According to GGA-PBEsol, Dy3Ag3Si2Ge in P-62m has a net magnetic moment of 1.6 μB per atom.